formula; symmetry; method; result
NbSBr; #160; HSE06; theoretical Eg^dir 1.20 eV
Si: the Si(001) surface with 1 N and 3 H added, structure 941d96; -; PBEsol; energy relative to the initial configuration -1.65 eV
YIr4B4; #86; r2SCAN; atomic volume 12.7 Å³/atom
Y2Ir2Al; #15; r2SCAN; enthalpy of formation -0.99 eV/atom